DFT results

Calculations on the reaction N-Ta(NtBu)(NEt2)2* + NH3 + NH3 → N-Ta(NtBu)(NH2)(NEt2)* + HNEt2 + NH3 (co-reactant's ligand exchange; following N-H* + Ta(NtBu)(NEt2)3 → N-Ta(NtBu)(NEt2)2* + HNEt2; the grafted Ta is bonded to one NH of the surface) on β-Si3N4(0001) with 6.0 NH2 and 6.0 NH per nm² (1.50 nm² cell) with HSE06-D3(BJ)//r2SCAN+rVV10 yield a theoretical gap of the thin slab with its surface states (before the step) of 4.08 eV, a highest occupied level of the slab (before the step, relative to vacuum) of -4.87 eV, a lowest unoccupied level of the slab (before the step, relative to vacuum) of -0.79 eV, a theoretical gap of the thin slab with its surface states (at the transition state) of 3.90 eV, a theoretical gap of the thin slab with its surface states (after the step, with any gaseous product gone) of 4.25 eV and a highest occupied level of the slab (after the step, with any gaseous product gone, relative to vacuum) of -5.21 eV.

Calculations on the reaction O-H* + O-La(C5H5)2* → (O)2La(C5H5)* + CpH (later ligand exchange; following O-H* + LaCp3 → O-La(C5H5)2* + CpH; the grafted La is bonded to one O and two OH of the surface) on SiO2 (amorphous, OH coverage 4.1 nm⁻²) (lateral cell size 1.45 nm²) with r2SCAN+rVV10 (remark: one patch of a glass that a learned potential made) yield a theoretical gap of the thin slab with its surface states (before the step) of 3.95 eV, a theoretical gap of the thin slab with its surface states (at the transition state) of 3.56 eV and a theoretical gap of the thin slab with its surface states (after the step, with any gaseous product gone) of 3.94 eV.